{"formula": "YbAu2In", "sg": "Fm-3m", "case": "+1.5% biaxial strain in the (111) plane", "xc": "LDA (VWN)", "calculated energy gap [eV]": 0.00}